Computed values

## Ga2AlAsSb2 (I-4m2)
DFT (PBEsol) results
DOS within ~0.2 eV of E_F: 0.370 states/eV per atom

## CoCu2Ag2 (P3m1), at 16 GPa
r2SCAN meta-GGA results
DOS within ~0.2 eV of E_F: 0.349 states/eV per atom
spin polarisation near the Fermi level: -20.92 %
max. atomic spin moment m_s: 1.898 μB

## Cu2YMgSi2 (#164), with the lattice vectors of MgYPt2Si2
r2SCAN meta-GGA results
DOS within ~0.2 eV of E_F: 0.341 states/eV per atom
orientationally averaged unscreened plasma frequency: 4.790 eV
Drude ħω_p (ab-plane component): 4.468 eV
intraband plasma energy for polarisation parallel to the c axis: 5.377 eV
ρ × λ (directional average): 14.87 10⁻¹⁶ Ω m²
in-plane ρλ product: 17.20 10⁻¹⁶ Ω m²

## Mo2Ta (#129)
OFR2 results
DOS within ~0.2 eV of E_F: 0.429 states/eV per atom